Simulation summary

According to PBEsol+DMFT, Ni3Ir5Co in P31m has a calculated band gap of 0.00 eV.
According to DFT-HSE06, LiO in P42/mmc (remark: doubtful: it includes the strain energy of another functional's geometry) has a formation energy per atom of -0.96 eV/atom. Experimentally, Li2O2 (P63/mmc) has a formation enthalpy of -151.2 kcal/mol (298 K).